Simulation summary

ordered SrTe₀.₅Se₀.₂₅S₀.₂₅ in P2/m
functional: r²SCAN + spin-orbit coupling
valence spin splitting: 0.00 meV
valence spin splitting coefficient α: 0.00 eV Å
conduction spin splitting: 0.00 meV
conduction spin splitting coefficient α: 0.00 eV Å

SrCl2F2 in C2/m
functional: r²SCAN + spin-orbit coupling
valence spin splitting: 0.00 meV
valence spin splitting coefficient α: 0.00 eV Å
conduction spin splitting: 0.00 meV
conduction spin splitting coefficient α: 0.00 eV Å

Bi₃AlO₆ in Cmc2₁
functional: r²SCAN + spin-orbit coupling
valence spin splitting: 1 meV
conduction spin splitting: 490 meV

Ca₁₀(PO₄)₆S in P3̄
functional: r²SCAN + spin-orbit coupling
valence spin splitting: 0.00 meV
valence spin splitting coefficient α: 0.00 eV Å
conduction spin splitting: 0.00 meV
conduction spin splitting coefficient α: 0.00 eV Å

Na₃BaSr₂As₂P in Amm2
functional: r²SCAN + spin-orbit coupling
valence spin splitting: 0.00 meV
valence spin splitting coefficient α: 0.11 eV Å
conduction spin splitting: 0.00 meV

C₇H₉BrClNO₄ in P1̄
functional: r²SCAN + spin-orbit coupling
valence spin splitting: 0.00 meV
valence spin splitting coefficient α: 0.00 eV Å
conduction spin splitting: 0.00 meV
conduction spin splitting coefficient α: 0.00 eV Å

RbAgPS₃ in C2/m
functional: r²SCAN + spin-orbit coupling
valence spin splitting: 0.00 meV
valence spin splitting coefficient α: 0.00 eV Å
conduction spin splitting: 0.00 meV
conduction spin splitting coefficient α: 0.00 eV Å

InAl₂N₃ in Cmc2₁
functional: r²SCAN + spin-orbit coupling
valence spin splitting: 1 meV
conduction spin splitting: 0.00 meV

Ba₂Hf₃S₈ in C2/m
functional: r²SCAN + spin-orbit coupling
valence spin splitting: 0.00 meV
valence spin splitting coefficient α: 0.00 eV Å
conduction spin splitting: 0.00 meV
conduction spin splitting coefficient α: 0.00 eV Å

Li₃CuZr₂S₆ in C2/m
functional: r²SCAN + spin-orbit coupling
valence spin splitting: 0.00 meV
valence spin splitting coefficient α: 0.00 eV Å
conduction spin splitting: 0.00 meV
conduction spin splitting coefficient α: 0.00 eV Å

PaGeO4F in C2/m
functional: r²SCAN + spin-orbit coupling
valence spin splitting: 0.00 meV
valence spin splitting coefficient α: 0.00 eV Å
conduction spin splitting: 0.00 meV
conduction spin splitting coefficient α: 0.00 eV Å

AgAsO4 in C2/c
functional: r²SCAN + spin-orbit coupling
valence spin splitting: 0.00 meV
valence spin splitting coefficient α: 0.00 eV Å
conduction spin splitting: 0.00 meV
conduction spin splitting coefficient α: 0.00 eV Å